DFT results

Calculations on AlCl3 adsorbed on the Ir-precovered (15.6 nm⁻²), Al/Ir-terminated (110) surface of IrAl (slab cell with a surface area of 1.02 nm²) with rev-vdW-DF2 (remark: an adsorbed state may be short-lived) yield a shortest adsorbate-to-substrate Al–Ir bond distance of 2.45 Å, a shortest adsorbate-to-substrate Cl–Ir bond distance of 2.46 Å and a longest Al–Cl bond in the adsorbed species of 2.30 Å.